Calculated properties

At the optB86b-vdW on r²SCAN geometries level, bismuth diffusion by exchange with a vacancy in MoSi₂ (space group I4/mmm) (substituting for Si, as a complex with a vacant Si site) (remark: not checked against measurements; may not be converged with the cell's size) shows an impurity–vacancy binding energy (positive if attractive) of 1.11 eV.
At the RPBE on r²SCAN geometries level, sodium diffusion by exchange with a vacancy in IrSi (space group Pnma) (replacing silicon, paired with a silicon vacancy, b the shortest and c the longest axis) (remark: not checked against measurements; may not be converged with the cell's size; the host rearranges differently round the pair and the lone vacancy) shows an impurity–vacancy binding energy (positive if attractive) of 1.11 eV.
At the optB86b-vdW on r²SCAN geometries level, potassium diffusion by exchange with a vacancy in TiSi₂ (space group Cmcm) (Si-site substitution plus Si vacancy, a < c < b cell convention) (remark: not checked against measurements) shows an impurity–vacancy binding energy (positive if attractive) of 1.65 eV.
At the PBEsol on r²SCAN geometries level, tantalum diffusion by exchange with a vacancy in TiB₂ (space group P6/mmm) (substituting for Ti, as a complex with a vacant Ti site) (remark: not checked against measurements; may not be converged with the cell's size) shows an impurity–vacancy binding energy (positive if attractive) of 0.29 eV.
According to PBEsol on r²SCAN geometries, In migration by the vacancy mechanism in VN (space group P-6m2) (on V's site, paired with a vacancy of V) (remark: not checked against measurements; a structure wasn't relaxed in its final electronic state) has an impurity–vacancy binding energy (positive if attractive) of 0.71 eV.
According to DFT (r2SCAN), calcium diffusion by exchange with a vacancy in V₂N (space group P3̄1m) (V-site substitutional–vacancy pair, vacancy also on the V site) (remark: not checked against measurements) has an impurity–vacancy binding energy (positive if attractive) of 1.37 eV.
At the PBEsol on r²SCAN geometries level, zinc diffusion by exchange with a vacancy in Ni₃Si (space group Pm3̄m) (substituting for Ni, as a complex with a vacant Ni site) (remark: not checked against measurements) shows an impurity–vacancy binding energy (positive if attractive) of 0.15 eV.
According to RPBE on r²SCAN geometries, Mg migration by the vacancy mechanism in NbSi2 (space group P6222) (on Si's site, paired with a vacancy of Si) (remark: not checked against measurements) has an impurity–vacancy binding energy (positive if attractive) of 0.15 eV.
According to optB86b-vdW on r²SCAN geometries, Pd migration by the vacancy mechanism in ZrC (space group Fm-3m) (on C's site, paired with a vacancy of C) (remark: not checked against measurements) has an impurity–vacancy binding energy (positive if attractive) of 0.17 eV.
According to optB86b-vdW on r²SCAN geometries, platinum diffusion by exchange with a vacancy in AuAl₂ (space group Fm3̄m) (from substitutional Pt on the Al sublattice plus an Al vacancy, the most stable pair having Pt on an Au site) (remark: not checked against measurements; the host rearranges differently round the pair and the lone vacancy) has an impurity–vacancy binding energy (positive if attractive) of 0.77 eV.
According to RPBE on r²SCAN geometries, Ge migration by the vacancy mechanism in V2AlC (space group P63/mmc) (on Al's site, paired with a vacancy of Al) (remark: not checked against measurements) has an impurity–vacancy binding energy (positive if attractive) of 0.24 eV.
According to PBEsol on r²SCAN geometries, gold diffusion by exchange with a vacancy in IrO₂ (space group P4₂/mnm) (substituting for Ir, as a complex with a vacant Ir site) (remark: not checked against measurements; a structure wasn't relaxed in its final electronic state) has an impurity–vacancy binding energy (positive if attractive) of 0.10 eV.
At the DFT (r2SCAN) level, Ca migration by the vacancy mechanism in Ta2C (space group P-3m1) (on Ta's site, paired with a vacancy of Ta) (remark: not checked against measurements) shows an impurity–vacancy binding energy (positive if attractive) of 1.45 eV.
At the RPBE on r²SCAN geometries level, vanadium diffusion by exchange with a vacancy in RhAl (space group Pm3̄m) (substituting for Al, as a complex with a vacant Al site) (remark: not checked against measurements) shows an impurity–vacancy binding energy (positive if attractive) of 0.01 eV.
At the DFT (r2SCAN) level, tin diffusion by exchange with a vacancy in Mo₃Si (space group Pm3̄n) (substituting for Mo, as a complex with a vacant Mo site) (remark: not checked against measurements) shows an impurity–vacancy binding energy (positive if attractive) of 1.59 eV.
At the optB86b-vdW on r²SCAN geometries level, Si migration by the vacancy mechanism in MoC (space group P-6m2) (on C's site, paired with a vacancy of C) (remark: not checked against measurements) shows an impurity–vacancy binding energy (positive if attractive) of 0.18 eV.
At the PBEsol on r²SCAN geometries level, cadmium diffusion by exchange with a vacancy in W₂C (space group P3̄1m) (substituting for W, as a complex with a vacant W site) (remark: not checked against measurements) shows an impurity–vacancy binding energy (positive if attractive) of 0.48 eV.
At the optB86b-vdW on r²SCAN geometries level, manganese diffusion by exchange with a vacancy in IrAl (space group Pm3̄m) (substituting for Al, as a complex with a vacant Al site) (remark: not checked against measurements) shows an impurity–vacancy binding energy (positive if attractive) of -0.14 eV.
At the DFT (r2SCAN) level, magnesium diffusion by exchange with a vacancy in Ni₂Al₃ (space group P3̄m1) (from substitutional Mg on the Ni sublattice plus an Ni vacancy, the most stable pair having Mg on an Al site) (remark: not checked against measurements; the host rearranges differently round the pair and the lone vacancy) shows an impurity–vacancy binding energy (positive if attractive) of 0.49 eV.
According to RPBE on r²SCAN geometries, silver diffusion by exchange with a vacancy in Ru₂Al₃ (space group I4/mmm) (substituting for Al, as a complex with a vacant Al site) (remark: not checked against measurements) has an impurity–vacancy binding energy (positive if attractive) of 0.22 eV.
According to DFT (r2SCAN), iridium diffusion by exchange with a vacancy in ScAl (space group Pm3̄m) (substituting for Sc, as a complex with a vacant Sc site) (remark: not checked against measurements; may not be converged with the cell's size) has an impurity–vacancy binding energy (positive if attractive) of 0.15 eV.
At the PBEsol on r²SCAN geometries level, Ga migration by the vacancy mechanism in RuTi (space group Pm-3m) (on Ti's site, paired with a vacancy of Ti) (remark: not checked against measurements) shows an impurity–vacancy binding energy (positive if attractive) of -0.21 eV.
At the RPBE on r²SCAN geometries level, rhenium diffusion by exchange with a vacancy in PtAl₂ (space group Fm3̄m) (substituting for Al, as a complex with a vacant Al site) (remark: not checked against measurements; a structure wasn't relaxed in its final electronic state) shows an impurity–vacancy binding energy (positive if attractive) of 0.53 eV.
At the PBEsol on r²SCAN geometries level, potassium diffusion by exchange with a vacancy in OsAl (space group Pm3̄m) (substituting for Al, as a complex with a vacant Al site) (remark: not checked against measurements; in the lowest pair an atom of Os has filled the Al vacancy and left its own site empty) shows an impurity–vacancy binding energy (positive if attractive) of 1.82 eV.
At the PBEsol on r²SCAN geometries level, magnesium diffusion by exchange with a vacancy in MoP (space group P6̄m2) (substituting for Mo, as a complex with a vacant Mo site) (remark: not checked against measurements; a structure wasn't relaxed in its final electronic state) shows an impurity–vacancy binding energy (positive if attractive) of 0.18 eV.
According to RPBE on r²SCAN geometries, Y migration by the vacancy mechanism in NbB2 (space group P6/mmm) (on Nb's site, paired with a vacancy of Nb) (remark: not checked against measurements) has an impurity–vacancy binding energy (positive if attractive) of 0.03 eV.
At the optB86b-vdW on r²SCAN geometries level, sodium diffusion by exchange with a vacancy in NbN (space group P6̄m2) (substituting for Nb, as a complex with a vacant Nb site) (remark: not checked against measurements; a structure wasn't relaxed in its final electronic state) shows an impurity–vacancy binding energy (positive if attractive) of 0.64 eV.
According to DFT (r2SCAN), Re migration by the vacancy mechanism in Ti2N (space group P42/mnm) (on Ti's site, paired with a vacancy of Ti) (remark: not checked against measurements) has an impurity–vacancy binding energy (positive if attractive) of 0.37 eV.
According to optB86b-vdW on r²SCAN geometries, germanium diffusion by exchange with a vacancy in Ti₂CN (space group I4₁/amd) (ordered-alloy cell, substitutional defect at Ti as a complex with a Ti monovacancy) (remark: not checked against measurements) has an impurity–vacancy binding energy (positive if attractive) of 0.25 eV.
At the DFT (r2SCAN) level, chromium diffusion by exchange with a vacancy in Ni₂Si (space group Pnma) (replacing nickel, paired with a nickel vacancy, b the shortest and c the longest axis) (remark: not checked against measurements) shows an impurity–vacancy binding energy (positive if attractive) of 0.16 eV.
At the DFT (r2SCAN) level, iron diffusion by exchange with a vacancy in TiSi (space group Pnma) (Ti-site substitution plus Ti vacancy, b < c < a cell convention) (remark: not checked against measurements) shows an impurity–vacancy binding energy (positive if attractive) of 0.28 eV.
At the optB86b-vdW on r²SCAN geometries level, bismuth diffusion by exchange with a vacancy in TaSi₂ (space group P6₂22) (substituting for Si, as a complex with a vacant Si site) (remark: not checked against measurements) shows an impurity–vacancy binding energy (positive if attractive) of 0.93 eV.